First-principles data

compound, space group, theory, hole effective mass along [010] [m_e], hole effective mass along the a axis [m_e], effective mass of holes in the c direction [m_e]
ThSr2S4, "Pbam, No. 55", r2SCAN+rVV10, 1.4, 2.4, 3.1